Computed values

When interstitial H near the HfO₂/In-terminated InAs(001) interface (2.1 Å into the InAs from interface 1, the upper cation-terminated (001) face of InAs against HfO2, bonded to 1 As at charge +1, bonded to 1 In at charge -1) is calculated with r²SCAN (remark: one site in one model; shallow levels aren't counted), the stable charge state across the InAs band gap is 1 e.